Calculated properties

When MgZn3Se3Te (No. 38) is calculated with r2SCAN, the static dielectric constant ε0 is 9.
When Na3In2GaO6 (No. 162) (+1% uniaxial strain along [0001]) is calculated with r2SCAN, the static dielectric constant ε0 is 12.
When CdLaLuSiO6 (No. 146) is calculated with PBEsol, the static dielectric constant ε0 is 20.
When KAgPtF6 (No. 149) is calculated with PBEsol, the static dielectric constant ε0 is 6.
We ran r2SCAN on BaSr2CaSe4 (No. 65) (-0.75% biaxial strain in the (010) plane) and found that its static dielectric constant ε0 is 11.
We ran PBEsol on MgGaAlSeSTe2 (No. 1) (+1.5% biaxial strain in the (010) plane) and found that its static dielectric constant ε0 is 10.
We ran r2SCAN on MgCdSeS (P1) and found that its static dielectric constant ε0 is 9.
We ran r²SCAN+D4 on Li4HF3 (No. 221) (+2.25% shear strain between [110] and [001]) and found that its static dielectric constant ε0 is 9.